DFT results

rev-vdW-DF2 with spin-orbit coupling run on a parallel bilayer of GaSe in AbbA BccB stacking, at -4% biaxial strain, sites lettered from the bottom, anions in capitals (remark: not checked against measurements) finished: electrostatic potential offset Δφ of the upper layer relative to the lower (averaged over atomic positions) = -21.4 mV
rev-vdW-DF2 with spin-orbit coupling run on AbC AcB-stacked antiparallel bilayer MgBr2, registry given bottom first, anions in caps (remark: not checked against measurements) finished: electrostatic potential offset Δφ of the upper layer relative to the lower (averaged over atomic positions) = -1.6 mV
HSE06 on r²SCAN+rVV10 geometries run on AbBcA BaCcB-stacked bilayer In2S3 (α-In2Se3 structure) with the tetrahedral sides facing outward, in-plane lattice strained +2% along both axes, site letters run upward, cations lowercase and anions uppercase (remark: not checked against measurements) finished: electrostatic potential offset Δφ of the upper layer relative to the lower (averaged over atomic positions) = -21.1 mV
HSE06 on r²SCAN+rVV10 geometries run on a parallel bilayer of WSi2N4 in AbBcBbA BcCaCcB stacking, at +4% biaxial strain, sites lettered from the bottom, anions in capitals (remark: not checked against measurements) finished: electrostatic potential offset Δφ of the upper layer relative to the lower (averaged over atomic positions) = 195.0 mV